DFT results

Crystal	Space group	Theory	Remark	Formation energy [eV/atom]
Cu6PtIrRh4	Cm	SOGGA	-	0.09
HfPdNiGa	F-43m	PBEsol	-	-0.63
K2RbCsOI2	I4mm	LDA	-	-1.62
ZnRh2Si2	P4/mbm	SevenNet-0 (machine-learned potential)	-	-0.58
ordered ZrIn0.5Al0.5	P4/mmm	LDA	-	-0.47
KRbAl2Se4	Pm	r2SCAN	-	-1.31
ordered Mg0.2Cd0.8O	I-4	MACE-MPA-0 (machine-learned potential)	-	-1.46
MgHgTe2	Pmn21	AM05	-	-0.44
WYBaNaO6	F-43m	r2SCAN	-	-2.97
ordered Sr0.5Ca0.5S3	P-4	AM05	-	-1.08
HgCd3SeTe3	R3m	LDA	-	-0.33
MnMo2V	F-43m	RPA@PBEsol	doubtful: it includes the strain energy of another functional's geometry	-0.07
Al5Ti3	Cmmm	GAM	-	-0.41
LuOI (lutetium oxide iodide)	P4/nmm	rev-vdW-DF2	-	-2.92
ordered In0.4Ga0.6As	I-4m2	BEEF-vdW	-	-0.28
CoV3Hf2	R-3m	SevenNet-0 (machine-learned potential)	-	-0.16
Ga2InP2Sb	Imm2	PET-OMAD-S (machine-learned potential)	-	-0.20
Li2NaP	R3m	PBEsol	-	-0.53
TlMn2AgTe4	I-42m	HSE06	-	-0.47
MoTiSi	Fmmm	PBEsol	-	-0.61
CsRbCa2Sb2	P4mm	PBEsol	-	-0.82
Bi2CaO6	P-31m	HSE06	-	-1.29
V2NbHfC4	Pmm2	SOGGA11	-	-0.82
KBiW2O8	I-4	LDA	doubtful: it includes the strain energy of another functional's geometry	-2.27
TaAl2AsO8	Cmmm	SevenNet-l3i5 (machine-learned potential)	-	-2.37
IrAgIn2	Pmmm	PBEsol	-	0.01
Cu2Ni3Ba	P6/mmm	LAK	-	0.12
PtNbTa2S8	Pmm2	TM	doubtful: it includes the strain energy of another functional's geometry	-0.89
Bi2OTe2	Cmc2_1	r2SCAN	-	-0.49
IrAsO4	I4_1md	vdW-DF-C09	doubtful: it includes the strain energy of another functional's geometry	-0.99
Al4PAsSb2	R3m	LDA	-	-0.32
Au6PdZn	I4/mmm	PBEsol	-	-0.13